First-principles data

Task: estimate the DFT-r2SCAN result for an ordered alloy with Mo on 1 of 16 W sites in W (No. 229) (uncharged W15Mo ordered cell, symmetry Pm-3m, pulled along [100] under uniaxial stress).
Answer: true tensile stress (at 15% tensile strain) 32.3 GPa, true tensile stress (at 17.5% tensile strain) 32.2 GPa and true tensile stress (at 20% tensile strain) 29.6 GPa

Q: What does DFT-PBEsol give for NbN (Fm-3m) (under a constant hydrostatic pressure of 8 GPa, in tension along [111], other stresses relaxed, stress and strain counted from the hydrostatic state) (remark: in r2SCAN the structure is unstable, or nearly so, even before it's strained)?
A: The true tensile stress (at 1% tensile strain) is 1.99 GPa, the true tensile stress (at 2.5% tensile strain) is 5.23 GPa, the true tensile stress (at 5% tensile strain) is 11.2 GPa, the true tensile stress (at 7.5% tensile strain) is 16.3 GPa, the true tensile stress (at 10% tensile strain) is 20.5 GPa and the true tensile stress (at 11.2% tensile strain) is 21.2 GPa.